First-principles data

According to r2SCAN, beta-Ta2H in C222 has a CIELAB lightness L* of 76, a redness (a*) of -1, a b* (CIELAB color) of 1 and a CIE 1976 a,b chroma of 1.